Relaxed structures from a DFT study of vanadium on Zr's site in free-standing monolayer ZrNCl (β)

They can include metastable forms and reference structures, such as a clean host or a free molecule. Learned potentials proposed many of the starting structures, and made any amorphous part.

A slab (Cl54N54VZr53, charge -2, net moment 3 μB), relaxed in r2SCAN+rVV10:
162
Lattice="16.2167 9.3627 0 -16.2167 9.3627 0 0 0 22" pbc="T T F"
Cl -3.613 2.086 7.875
Cl 0 2.1 7.856
Cl 3.613 2.087 7.878
Cl -9.001 5.197 7.884
Cl -5.405 5.206 7.888
Cl -1.805 5.219 7.878
Cl 1.804 5.217 7.877
Cl 5.405 5.205 7.888
Cl 9.001 5.197 7.887
Cl -14.398 8.313 7.854
Cl -10.796 8.318 7.878
Cl -7.203 8.323 7.891
Cl -3.605 8.328 7.888
Cl 0 8.333 7.887
Cl 3.605 8.327 7.891
Cl 7.203 8.322 7.889
Cl 10.796 8.317 7.878
Cl 14.398 8.313 7.857
Cl -9.008 11.442 7.886
Cl -5.409 11.441 7.891
Cl -1.805 11.443 7.888
Cl 1.805 11.443 7.886
Cl 5.408 11.44 7.891
Cl 9.006 11.441 7.888
Cl -3.616 14.555 7.877
Cl -0.001 14.554 7.878
Cl 3.616 14.554 7.879
Zr -1.786 1.032 9.694
Zr -7.204 4.16 9.712
Zr -3.596 4.153 9.708
Zr 0.002 4.164 9.694
Zr 3.591 4.157 9.709
Zr -12.614 7.284 9.694
Zr -9.009 7.278 9.711
Zr -5.399 7.282 9.716
Zr -1.803 7.287 9.711
Zr 1.8 7.282 9.711
Zr 5.404 7.281 9.716
Zr 9.005 7.282 9.711
Zr 12.612 7.28 9.695
Zr -14.434 10.39 9.697
Zr -10.82 10.399 9.709
Zr -7.214 10.403 9.716
Zr -3.604 10.406 9.716
Zr 0.003 10.412 9.713
Zr 3.601 10.41 9.716
Zr 7.21 10.398 9.716
Zr 10.823 10.4 9.708
Zr -9.016 13.518 9.713
Zr -5.406 13.525 9.711
Zr -1.803 13.538 9.709
Zr 1.8 13.534 9.709
Zr 5.411 13.525 9.711
Zr 0.002 16.667 9.697
N -0.004 0.002 10.1
N -5.409 3.122 10.149
N -1.791 3.128 10.133
N 1.794 3.117 10.136
N -10.81 6.24 10.148
N 10.8 6.241 10.148
N -0.006 6.251 10.148
N -12.611 9.358 10.135
N 12.615 9.351 10.134
N -1.804 15.615 10.136
N 1.809 15.606 10.135
N 5.396 3.122 10.15
N -7.199 6.245 10.155
N -3.599 6.235 10.154
N 3.604 6.244 10.154
N 7.205 6.234 10.156
N -9.012 9.355 10.154
N -5.412 9.366 10.159
N -1.798 9.372 10.156
N 1.803 9.361 10.156
N 5.399 9.365 10.159
N 9.017 9.364 10.154
N -7.207 12.486 10.156
N -3.603 12.483 10.154
N -0.006 12.49 10.15
N 3.608 12.492 10.154
N 7.212 12.475 10.155
N -1.763 1.018 11.834
N 1.763 1.018 11.839
N 0 16.69 11.839
N 3.595 4.147 11.872
N -7.199 4.155 11.877
N -3.593 4.156 11.872
N -0.004 4.162 11.86
N 7.203 4.164 11.878
N -12.608 7.279 11.86
N -9.007 7.286 11.877
N -5.407 7.278 11.881
N -1.797 7.281 11.877
N 1.802 7.29 11.877
N 5.395 7.278 11.881
N 9.012 7.277 11.877
N 12.612 7.286 11.86
N -10.83 10.399 11.873
N -7.208 10.397 11.881
N -3.602 10.415 11.881
N -0.005 10.408 11.878
N 3.607 10.405 11.881
N 7.213 10.406 11.881
N 10.82 10.398 11.872
N -5.413 13.523 11.877
N -1.795 13.537 11.872
N 1.798 13.543 11.873
N 5.403 13.523 11.877
V -0.004 0.002 12.211
Zr -5.389 3.112 12.316
Zr -1.778 3.075 12.302
Zr 1.774 3.076 12.304
Zr 5.392 3.112 12.316
Zr -10.818 6.247 12.318
Zr -7.208 6.238 12.321
Zr -3.596 6.232 12.32
Zr 0.002 6.231 12.318
Zr 3.592 6.227 12.32
Zr 7.205 6.242 12.322
Zr 10.822 6.247 12.318
Zr -12.667 9.36 12.306
Zr -9.026 9.365 12.32
Zr -5.403 9.362 12.323
Zr -1.803 9.365 12.321
Zr 1.8 9.369 12.322
Zr 5.408 9.362 12.323
Zr 9.023 9.361 12.32
Zr 12.665 9.366 12.302
Zr -7.213 12.482 12.322
Zr -3.597 12.502 12.32
Zr 0.002 12.501 12.316
Zr 3.594 12.497 12.32
Zr 7.21 12.487 12.321
Zr -1.776 15.651 12.304
Zr 1.777 15.653 12.305
Cl -3.588 2.073 14.13
Cl 0 2.053 14.084
Cl 3.587 2.071 14.127
Cl -9.006 5.2 14.144
Cl -5.399 5.197 14.142
Cl -1.796 5.201 14.135
Cl 1.795 5.199 14.138
Cl 5.398 5.197 14.143
Cl 9.005 5.2 14.142
Cl -14.428 8.331 14.095
Cl -10.813 8.318 14.136
Cl -7.207 8.32 14.143
Cl -3.602 8.324 14.146
Cl -0.001 8.328 14.143
Cl 3.601 8.324 14.143
Cl 7.208 8.321 14.146
Cl 10.815 8.318 14.136
Cl 14.441 8.338 14.082
Cl -9.017 11.441 14.145
Cl -5.408 11.446 14.144
Cl 5.408 11.445 14.144
Cl 9.017 11.44 14.142
Cl -1.801 11.453 14.142
Cl 1.8 11.452 14.145
Cl -3.604 14.572 14.138
Cl -0.001 14.583 14.128
Cl 3.607 14.568 14.136

A slab (Cl54N54VZr53, charge -2, net moment 1 μB), relaxed in r2SCAN+rVV10:
162
Lattice="16.2167 9.3627 0 -16.2167 9.3627 0 0 0 22" pbc="T T F"
Cl -3.615 2.087 7.874
Cl 0 2.099 7.857
Cl 3.614 2.088 7.876
Cl -9.001 5.197 7.883
Cl -5.406 5.206 7.887
Cl -1.806 5.218 7.877
Cl 1.805 5.219 7.874
Cl 5.406 5.206 7.887
Cl 9.001 5.197 7.886
Cl -14.399 8.314 7.855
Cl -10.796 8.317 7.877
Cl -7.203 8.322 7.89
Cl -3.606 8.327 7.887
Cl 0 8.333 7.886
Cl 3.605 8.327 7.89
Cl 7.203 8.322 7.887
Cl 10.796 8.318 7.877
Cl 14.399 8.314 7.858
Cl -9.006 11.442 7.884
Cl -5.408 11.44 7.89
Cl -1.805 11.441 7.887
Cl 1.805 11.442 7.885
Cl 5.408 11.44 7.89
Cl 9.005 11.442 7.887
Cl -3.616 14.554 7.875
Cl -0.001 14.552 7.876
Cl 3.616 14.554 7.877
Zr -1.787 1.032 9.694
Zr 1.785 1.029 9.695
Zr -7.205 4.16 9.712
Zr -3.595 4.153 9.707
Zr 0.002 4.165 9.693
Zr 3.592 4.158 9.707
Zr -12.614 7.283 9.693
Zr -9.008 7.278 9.71
Zr -5.399 7.282 9.715
Zr -1.804 7.286 9.71
Zr 1.801 7.282 9.71
Zr 5.404 7.282 9.715
Zr 9.005 7.282 9.71
Zr -10.818 10.4 9.707
Zr -7.214 10.403 9.715
Zr -3.604 10.405 9.715
Zr 0.003 10.411 9.711
Zr 3.601 10.409 9.715
Zr 7.211 10.398 9.715
Zr 10.823 10.4 9.708
Zr -9.015 13.518 9.711
Zr -5.406 13.525 9.71
Zr -1.804 13.536 9.707
Zr 1.801 13.532 9.707
Zr 5.41 13.525 9.71
Zr -3.605 16.642 9.693
Zr 0.002 16.666 9.695
N -0.004 0.003 10.1
N -5.408 3.122 10.148
N -1.79 3.127 10.133
N 1.794 3.119 10.133
N 5.397 3.122 10.148
N -10.811 6.242 10.147
N 10.8 6.241 10.147
N -0.005 6.252 10.147
N 12.615 9.35 10.133
N -12.61 9.358 10.133
N -0.005 12.49 10.148
N -1.804 15.613 10.133
N 1.808 15.605 10.133
N -7.199 6.244 10.155
N -3.6 6.234 10.153
N 3.605 6.244 10.153
N 7.204 6.234 10.155
N -9.013 9.355 10.153
N -5.411 9.366 10.158
N -1.797 9.37 10.155
N 1.802 9.361 10.155
N 5.4 9.366 10.158
N 9.018 9.364 10.153
N -7.205 12.485 10.154
N -3.604 12.482 10.153
N 3.609 12.491 10.153
N 7.21 12.475 10.155
N -1.758 1.015 11.835
N 1.764 1.023 11.835
N -0.004 16.687 11.836
N 3.598 4.149 11.87
N -7.198 4.156 11.877
N -3.594 4.156 11.871
N -0.004 4.161 11.858
N 7.202 4.164 11.877
N -12.608 7.28 11.858
N -9.009 7.286 11.876
N -5.406 7.277 11.88
N -1.796 7.281 11.876
N 1.801 7.29 11.876
N 5.396 7.277 11.88
N 9.013 7.278 11.876
N 12.612 7.286 11.858
N -10.83 10.398 11.87
N -7.207 10.398 11.88
N -3.603 10.415 11.88
N -0.005 10.407 11.877
N 3.608 10.406 11.88
N 7.212 10.407 11.88
N 10.821 10.397 11.871
N -5.412 13.522 11.876
N -1.794 13.536 11.87
N 1.798 13.543 11.871
N 5.402 13.522 11.876
V 0.002 0 12.206
Zr -5.389 3.112 12.315
Zr -1.778 3.075 12.301
Zr 1.775 3.079 12.301
Zr 5.393 3.112 12.314
Zr -10.818 6.246 12.317
Zr -7.209 6.238 12.321
Zr -3.596 6.231 12.319
Zr 0.002 6.231 12.316
Zr 3.593 6.228 12.319
Zr 7.206 6.243 12.32
Zr -12.666 9.361 12.301
Zr -9.025 9.365 12.319
Zr -5.403 9.362 12.322
Zr -1.803 9.364 12.32
Zr 1.8 9.368 12.321
Zr 5.408 9.362 12.322
Zr 9.023 9.361 12.319
Zr 12.665 9.365 12.301
Zr -7.213 12.482 12.321
Zr -3.597 12.501 12.319
Zr 0.002 12.499 12.315
Zr 3.594 12.496 12.319
Zr 7.21 12.487 12.321
Zr -5.395 15.609 12.317
Zr -1.778 15.649 12.301
Zr 1.777 15.652 12.301
Cl -3.588 2.072 14.128
Cl 0 2.051 14.078
Cl 3.588 2.072 14.125
Cl -9.007 5.2 14.144
Cl -5.399 5.197 14.141
Cl -1.796 5.2 14.134
Cl 1.796 5.2 14.137
Cl 5.399 5.197 14.141
Cl 9.006 5.2 14.141
Cl -14.443 8.34 14.079
Cl -10.816 8.319 14.135
Cl -7.208 8.321 14.143
Cl -3.602 8.323 14.145
Cl 0 8.327 14.141
Cl 3.601 8.324 14.142
Cl 7.208 8.321 14.145
Cl 10.815 8.318 14.135
Cl 14.44 8.338 14.078
Cl -9.017 11.441 14.144
Cl -5.407 11.445 14.143
Cl 5.407 11.445 14.143
Cl 9.017 11.441 14.141
Cl -1.801 11.452 14.141
Cl 1.8 11.452 14.144
Cl -3.605 14.571 14.137
Cl 0 14.583 14.125
Cl 3.605 14.571 14.135

A slab (Cl54N54VZr53, charge -2, net moment 3 μB), relaxed in r2SCAN+rVV10:
162
Lattice="16.2167 9.3627 0 -16.2167 9.3627 0 0 0 22" pbc="T T F"
Cl -3.614 2.087 7.873
Cl 0 2.1 7.857
Cl 3.614 2.087 7.876
Cl -9.001 5.197 7.884
Cl -5.405 5.206 7.887
Cl -1.804 5.218 7.877
Cl 1.805 5.217 7.876
Cl 5.405 5.205 7.888
Cl 9.001 5.197 7.886
Cl -14.398 8.313 7.855
Cl -10.795 8.317 7.878
Cl -7.203 8.322 7.89
Cl -3.605 8.328 7.888
Cl 0 8.333 7.887
Cl 3.605 8.326 7.891
Cl 7.202 8.322 7.888
Cl 10.795 8.317 7.877
Cl 14.399 8.313 7.857
Cl -9.006 11.442 7.886
Cl -5.408 11.441 7.891
Cl -1.805 11.442 7.888
Cl 1.805 11.442 7.886
Cl 5.408 11.44 7.891
Cl 9.006 11.441 7.887
Cl -3.616 14.554 7.876
Cl 0 14.552 7.877
Cl 3.616 14.554 7.877
Zr -1.787 1.032 9.693
Zr -7.205 4.159 9.711
Zr -3.595 4.153 9.707
Zr 0.002 4.164 9.694
Zr 3.592 4.156 9.708
Zr -12.614 7.282 9.693
Zr -9.007 7.278 9.71
Zr -5.399 7.283 9.715
Zr -1.803 7.286 9.71
Zr 1.801 7.282 9.711
Zr 5.404 7.282 9.715
Zr 9.005 7.281 9.71
Zr -14.433 10.39 9.696
Zr -10.82 10.4 9.708
Zr -7.214 10.402 9.715
Zr -3.603 10.405 9.715
Zr 0.002 10.412 9.712
Zr 3.601 10.409 9.715
Zr 7.211 10.398 9.715
Zr 10.823 10.401 9.707
Zr -9.015 13.518 9.712
Zr -5.406 13.526 9.71
Zr -1.803 13.537 9.708
Zr 1.802 13.533 9.708
Zr 5.41 13.525 9.71
Zr -3.605 16.642 9.693
Zr 0.002 16.668 9.696
N -0.004 0.003 10.1
N -5.408 3.124 10.148
N -1.79 3.126 10.132
N 1.792 3.117 10.135
N 5.398 3.124 10.149
N -10.809 6.242 10.147
N 10.801 6.242 10.147
N -0.004 6.253 10.147
N 12.612 9.35 10.132
N -12.609 9.356 10.134
N -0.005 12.492 10.149
N -1.802 15.613 10.134
N 1.807 15.605 10.134
N -7.198 6.243 10.154
N -3.601 6.234 10.152
N 3.606 6.241 10.154
N 7.202 6.234 10.155
N -9.014 9.355 10.153
N -5.41 9.368 10.158
N -1.796 9.369 10.155
N 1.801 9.361 10.155
N 5.4 9.367 10.158
N 9.018 9.362 10.153
N -7.205 12.484 10.155
N -3.604 12.483 10.153
N 3.609 12.49 10.154
N 7.209 12.475 10.155
N -1.764 1.019 11.832
N 1.763 1.018 11.837
N 0 16.69 11.837
N 3.597 4.148 11.871
N -7.197 4.157 11.877
N -3.594 4.156 11.87
N -0.003 4.16 11.858
N 7.201 4.164 11.877
N -12.607 7.279 11.858
N -9.009 7.286 11.876
N -5.405 7.276 11.88
N -1.795 7.282 11.876
N 1.8 7.289 11.876
N 5.396 7.275 11.881
N 9.013 7.279 11.876
N 12.611 7.285 11.858
N -10.829 10.397 11.872
N -7.207 10.399 11.88
N -3.604 10.415 11.88
N -0.004 10.406 11.878
N 3.609 10.407 11.881
N 7.211 10.406 11.88
N 10.821 10.397 11.871
N -5.411 13.521 11.876
N -1.793 13.538 11.871
N 1.796 13.543 11.872
N 5.404 13.521 11.876
V -0.004 0.004 12.207
Zr -5.389 3.111 12.315
Zr -1.779 3.076 12.3
Zr 1.776 3.076 12.302
Zr -10.818 6.245 12.317
Zr -7.208 6.239 12.32
Zr -3.595 6.231 12.319
Zr 0.002 6.23 12.317
Zr 3.592 6.227 12.32
Zr 7.206 6.242 12.321
Zr -12.666 9.36 12.303
Zr -9.024 9.365 12.319
Zr -5.403 9.361 12.322
Zr -1.803 9.365 12.321
Zr 1.801 9.368 12.321
Zr 5.408 9.361 12.323
Zr 9.022 9.361 12.319
Zr 12.664 9.365 12.3
Zr -10.824 12.474 12.315
Zr -7.213 12.483 12.321
Zr -3.596 12.501 12.319
Zr 0.002 12.5 12.316
Zr 3.594 12.497 12.32
Zr 7.211 12.486 12.321
Zr -5.395 15.608 12.317
Zr -1.777 15.651 12.302
Zr 1.778 15.652 12.304
Cl -3.589 2.073 14.129
Cl -0.001 2.053 14.078
Cl 3.588 2.072 14.127
Cl -9.005 5.199 14.144
Cl -5.399 5.197 14.141
Cl -1.796 5.201 14.135
Cl 1.796 5.2 14.137
Cl 5.399 5.197 14.142
Cl 9.005 5.2 14.142
Cl -14.423 8.328 14.092
Cl -10.812 8.318 14.135
Cl -7.207 8.32 14.143
Cl -3.602 8.324 14.145
Cl 0 8.327 14.142
Cl 3.601 8.323 14.143
Cl 7.207 8.32 14.145
Cl 10.814 8.318 14.134
Cl 14.435 8.335 14.08
Cl -9.016 11.441 14.144
Cl -5.407 11.445 14.143
Cl 5.408 11.444 14.143
Cl 9.016 11.441 14.141
Cl -1.801 11.452 14.142
Cl 1.801 11.451 14.144
Cl -3.605 14.57 14.137
Cl 0 14.583 14.126
Cl 3.608 14.568 14.135

A slab (Cl54N54VZr53, charge -2, net moment 1 μB), relaxed in HSE06:
162
Lattice="16.2183 9.3637 0 -16.2183 9.3637 0 0 0 22" pbc="T T F"
Cl -3.616 2.088 7.889
Cl -0.001 2.101 7.871
Cl 3.616 2.088 7.891
Cl -9.002 5.197 7.898
Cl -5.407 5.207 7.902
Cl -1.806 5.219 7.892
Cl 1.804 5.22 7.89
Cl 5.406 5.207 7.902
Cl 9.001 5.198 7.901
Cl -14.4 8.314 7.869
Cl -10.796 8.318 7.892
Cl -7.204 8.323 7.905
Cl -3.606 8.328 7.902
Cl -0.001 8.334 7.901
Cl 3.605 8.328 7.905
Cl 7.203 8.323 7.902
Cl 10.796 8.318 7.892
Cl 14.399 8.314 7.872
Cl -9.007 11.443 7.9
Cl -5.409 11.441 7.905
Cl -1.806 11.442 7.902
Cl 1.805 11.443 7.9
Cl 5.408 11.441 7.904
Cl 9.006 11.443 7.903
Cl -3.618 14.555 7.889
Cl -0.001 14.553 7.891
Cl 3.617 14.555 7.892
Zr -1.785 1.031 9.709
Zr 1.782 1.028 9.709
Zr -7.205 4.161 9.724
Zr -3.596 4.153 9.72
Zr 0.002 4.164 9.706
Zr 3.592 4.158 9.72
Zr 7.202 4.156 9.724
Zr -12.616 7.284 9.706
Zr -9.01 7.278 9.723
Zr -5.4 7.282 9.727
Zr -1.804 7.287 9.723
Zr 1.8 7.283 9.722
Zr 5.405 7.282 9.727
Zr 9.006 7.283 9.723
Zr 12.612 7.281 9.707
Zr -10.82 10.401 9.72
Zr -7.215 10.404 9.727
Zr -3.605 10.406 9.727
Zr 0.002 10.412 9.724
Zr 3.602 10.411 9.727
Zr 7.211 10.399 9.728
Zr 10.825 10.401 9.72
Zr -5.406 13.527 9.722
Zr -1.804 13.539 9.72
Zr 1.8 13.534 9.72
Zr 5.411 13.526 9.723
Zr 0.002 16.67 9.709
N -0.004 0.002 10.108
N -1.791 3.128 10.138
N 1.795 3.12 10.138
N -12.612 9.36 10.138
N 12.617 9.351 10.139
N -1.805 15.616 10.139
N 1.809 15.607 10.138
N -5.41 3.122 10.154
N 5.397 3.122 10.154
N -10.812 6.241 10.152
N -7.2 6.246 10.159
N -3.6 6.235 10.158
N 3.605 6.245 10.158
N 7.206 6.235 10.159
N 10.8 6.241 10.152
N -0.006 6.252 10.152
N -9.013 9.356 10.158
N -5.413 9.366 10.162
N -1.798 9.372 10.159
N 1.804 9.362 10.159
N 5.399 9.366 10.162
N 9.018 9.366 10.158
N -7.207 12.488 10.159
N -3.603 12.483 10.158
N -0.006 12.491 10.154
N 3.608 12.494 10.158
N 7.212 12.477 10.16
N -1.767 1.02 11.832
N 1.772 1.027 11.833
N -0.004 16.682 11.833
N 3.598 4.148 11.867
N -7.199 4.155 11.873
N -3.594 4.157 11.867
N -0.005 4.163 11.854
N 7.204 4.165 11.873
N -12.61 7.28 11.855
N -9.009 7.287 11.872
N -5.408 7.278 11.876
N -1.797 7.281 11.872
N 1.802 7.291 11.872
N 5.395 7.279 11.876
N 9.013 7.278 11.872
N 12.613 7.287 11.854
N -10.832 10.4 11.867
N -7.209 10.398 11.876
N -3.603 10.416 11.876
N -0.006 10.409 11.873
N 3.608 10.406 11.876
N 7.214 10.408 11.876
N 10.821 10.4 11.867
N -5.414 13.524 11.872
N -1.794 13.536 11.867
N 1.798 13.545 11.867
N 5.402 13.525 11.872
V 0.001 0 12.211
Zr -5.39 3.113 12.304
Zr -1.779 3.078 12.292
Zr 1.776 3.08 12.292
Zr 5.394 3.113 12.303
Zr -10.819 6.247 12.305
Zr -7.209 6.239 12.309
Zr -3.597 6.232 12.307
Zr 0.002 6.232 12.305
Zr 3.593 6.228 12.307
Zr 7.205 6.243 12.308
Zr 10.823 6.247 12.305
Zr -12.666 9.362 12.292
Zr -9.026 9.366 12.307
Zr -5.404 9.363 12.31
Zr -1.804 9.365 12.308
Zr 1.8 9.369 12.309
Zr 5.409 9.363 12.31
Zr 9.023 9.362 12.307
Zr 12.664 9.366 12.292
Zr -7.214 12.483 12.309
Zr -3.598 12.502 12.307
Zr 0.002 12.501 12.303
Zr 3.594 12.497 12.307
Zr 7.21 12.488 12.309
Zr -1.779 15.649 12.292
Zr 1.777 15.652 12.292
Cl -3.591 2.075 14.117
Cl 0 2.066 14.073
Cl 3.591 2.073 14.114
Cl -9.007 5.201 14.13
Cl -5.401 5.198 14.127
Cl -1.797 5.204 14.121
Cl 1.797 5.203 14.123
Cl 5.4 5.198 14.127
Cl 9.005 5.2 14.127
Cl -14.431 8.333 14.074
Cl -10.814 8.319 14.121
Cl -7.208 8.321 14.128
Cl -3.603 8.325 14.131
Cl 0 8.329 14.127
Cl 3.602 8.325 14.128
Cl 7.207 8.322 14.131
Cl 10.813 8.319 14.121
Cl 14.429 8.331 14.073
Cl -9.018 11.442 14.13
Cl -5.409 11.446 14.129
Cl 5.408 11.446 14.129
Cl 9.017 11.442 14.127
Cl -1.802 11.453 14.127
Cl 1.801 11.452 14.13
Cl -3.608 14.57 14.123
Cl 0 14.582 14.115
Cl 3.608 14.57 14.121

A slab (Cl54N54VZr53, charge +1), relaxed in HSE06:
162
Lattice="16.2183 9.3637 0 -16.2183 9.3637 0 0 0 22" pbc="T T F"
Cl 0 2.106 7.846
Cl -14.395 8.311 7.846
Cl 14.395 8.311 7.847
Cl -3.613 2.086 7.899
Cl 3.612 2.086 7.899
Cl -9.002 5.197 7.942
Cl -5.394 5.194 7.95
Cl -1.802 5.187 7.941
Cl 1.802 5.187 7.941
Cl 5.394 5.194 7.95
Cl 9.002 5.197 7.942
Cl -10.826 8.331 7.941
Cl -7.209 8.322 7.949
Cl -3.603 8.323 7.949
Cl 0 8.333 7.942
Cl 3.602 8.323 7.949
Cl 7.209 8.322 7.949
Cl 10.826 8.331 7.941
Cl -9.024 11.438 7.95
Cl -5.407 11.446 7.949
Cl 5.407 11.446 7.949
Cl 9.023 11.438 7.95
Cl -1.801 11.459 7.95
Cl 1.801 11.459 7.95
Cl -3.591 14.574 7.941
Cl 0 14.556 7.899
Cl 3.591 14.574 7.941
Zr -1.843 1.064 9.598
Zr 1.842 1.064 9.598
Zr 0 16.6 9.598
Zr -7.196 4.155 9.74
Zr -3.597 4.162 9.744
Zr 0 4.165 9.702
Zr 3.597 4.162 9.744
Zr 7.196 4.155 9.74
Zr -12.612 7.281 9.702
Zr -9.001 7.276 9.733
Zr -5.4 7.281 9.744
Zr -1.801 7.294 9.733
Zr 1.801 7.294 9.733
Zr 5.4 7.281 9.744
Zr 9.001 7.276 9.733
Zr 12.611 7.281 9.702
Zr -10.816 10.398 9.744
Zr -7.213 10.4 9.744
Zr -3.606 10.41 9.744
Zr 0 10.418 9.74
Zr 3.605 10.41 9.744
Zr 7.213 10.4 9.744
Zr 10.815 10.398 9.744
Zr -5.417 13.521 9.733
Zr -1.806 13.532 9.744
Zr 1.806 13.531 9.744
Zr 5.416 13.521 9.733
N 0 0 9.951
N -5.385 3.109 10.189
N -1.795 3.072 10.17
N 1.795 3.072 10.17
N 5.385 3.109 10.189
N -10.815 6.244 10.168
N -7.199 6.235 10.187
N -3.595 6.234 10.189
N 0 6.239 10.168
N 3.595 6.234 10.189
N 7.199 6.235 10.187
N 10.815 6.244 10.168
N -12.661 9.383 10.17
N -9.023 9.36 10.189
N -5.406 9.364 10.193
N -1.8 9.376 10.187
N 1.8 9.375 10.187
N 5.406 9.364 10.193
N 9.022 9.36 10.189
N 12.661 9.383 10.17
N -7.22 12.481 10.187
N -3.601 12.497 10.189
N 0 12.51 10.189
N 3.601 12.497 10.189
N 7.219 12.481 10.187
N -1.762 15.637 10.17
N 1.762 15.637 10.17
V 0 0 11.723
N -1.575 0.909 11.817
N 1.575 0.909 11.817
N 0 4.169 11.837
N -12.608 7.279 11.837
N 12.608 7.279 11.837
N 0 16.909 11.817
N -7.182 4.147 11.887
N -3.556 4.138 11.887
N 3.556 4.138 11.887
N 7.182 4.147 11.887
N -9.002 7.27 11.878
N -5.394 7.277 11.891
N -1.795 7.296 11.878
N 1.795 7.296 11.878
N 5.394 7.277 11.891
N 9.002 7.27 11.878
N -10.857 10.375 11.887
N -7.22 10.397 11.891
N -3.605 10.418 11.891
N 0 10.434 11.887
N 3.605 10.418 11.891
N 7.219 10.397 11.891
N 10.857 10.375 11.887
N -5.422 13.525 11.878
N 5.421 13.525 11.878
N -1.805 13.579 11.887
N 1.805 13.579 11.887
Zr -5.375 3.103 12.333
Zr -1.736 3.095 12.334
Zr 1.736 3.095 12.334
Zr 5.374 3.103 12.333
Zr -10.797 6.234 12.323
Zr -7.194 6.232 12.336
Zr -3.587 6.236 12.337
Zr 3.586 6.236 12.337
Zr 7.194 6.232 12.336
Zr 10.797 6.234 12.323
Zr 0 6.26 12.323
Zr -12.67 9.319 12.334
Zr 12.67 9.319 12.334
Zr -9.025 9.352 12.337
Zr -5.406 9.364 12.341
Zr -1.8 9.382 12.336
Zr 1.8 9.381 12.337
Zr 5.406 9.364 12.341
Zr 9.025 9.352 12.337
Zr -7.225 12.478 12.336
Zr -3.607 12.504 12.337
Zr 0 12.521 12.333
Zr 3.607 12.504 12.337
Zr 7.224 12.478 12.336
Zr -1.813 15.677 12.334
Zr 1.812 15.677 12.334
Cl -3.494 2.017 14.072
Cl 3.493 2.017 14.072
Cl -8.997 5.195 14.122
Cl -5.374 5.177 14.124
Cl -1.786 5.207 14.102
Cl 1.786 5.207 14.102
Cl 5.373 5.176 14.124
Cl 8.997 5.195 14.122
Cl -10.816 8.307 14.102
Cl -7.21 8.313 14.126
Cl -3.594 8.327 14.126
Cl 0 8.339 14.122
Cl 3.594 8.327 14.126
Cl 7.21 8.313 14.126
Cl 10.816 8.307 14.103
Cl -9.049 11.429 14.124
Cl 9.048 11.429 14.124
Cl -5.415 11.451 14.126
Cl -1.796 11.486 14.124
Cl 1.796 11.486 14.124
Cl 5.414 11.451 14.126
Cl -3.616 14.578 14.102
Cl 3.616 14.577 14.102
Cl 0 14.693 14.072
Cl 0 2.272 14.154
Cl -14.251 8.228 14.153
Cl 14.251 8.228 14.154
